Simulation summary

PBEsol+SOC gives CuErPb (P63mc) a DOS within ~0.2 eV of EF of 2.554 states/eV per atom, a largest on-site spin moment of 2.375 μB and a largest orbital moment magnitude on any atom of 3.260 μB. r2SCAN+SOC predicts that the (10-10) surface of dihafnium nitride (P-3m1) (11.1 Å film) has a DOS within ~0.2 eV of EF of 0.840 states/eV per atom. GGA-PBEsol predicts that the (11-20) surface of BaIrO6Pd (P312) (10.5 Å film) (remark: doubtful) has a DOS within ~0.2 eV of EF of 0.518 states/eV per atom, a spin polarization around the Fermi energy of 40.32 % and a largest on-site spin moment of 0.369 μB. HSE gives the (11-20) surface of Cu5Ni (P-3m1) (7.5 Å film) a DOS within ~0.2 eV of EF of 0.289 states/eV per atom, a spin polarization around the Fermi energy of 5.67 % and a largest on-site spin moment of 1.063 μB. r²SCAN predicts that the (100) surface of Ca6AuZn5 (Cmmm) (7.7 Å film) has a DOS within ~0.2 eV of EF of 0.776 states/eV per atom. rev-vdW-DF2 gives the (1 0 0) surface of HfPd2Pt (I4/mmm) (7.9 Å film) a DOS within ~0.2 eV of EF of 0.325 states/eV per atom. HSE predicts that the (001) surface of RuRh2Pt6 (C2/m) (7.8 Å film) has a DOS within ~0.2 eV of EF of 0.856 states/eV per atom. r²SCAN gives MnV4W3 (P4/mmm) a DOS within ~0.2 eV of EF of 0.585 states/eV per atom.